Calculated properties

[r2SCAN] CuLa₂Pd₃Sn₄ [P-4m2, tetragonal]: DOS(EF) (with SOC) = 0.44 per eV per atom
[r2SCAN] PtRh₂W [I4/mmm, tetragonal]: DOS(EF) (with SOC) = 0.76 per eV per atom, cohesive energy per atom with spin-orbit coupling (SOC) = 6.05 eV atom⁻¹